Computed values

monoclinic lithium metavanadate
functional: r2SCAN+U
crystallographic density Dx: 3.03 g/cm3
decomposition energy (negative if stable): -2 meV per atom
experimental value: density = 3.0005 g/cm³ (monoclinic)

Rb7Al6Si6 (I4/mmm)
functional: r2SCAN+rVV10
crystallographic density Dx: 2.65 g/cm3
decomposition energy (negative if stable): 13 meV per atom
atomization energy per atom: 3.12 eV/atom
DOS(EF): 0.21 per eV per atom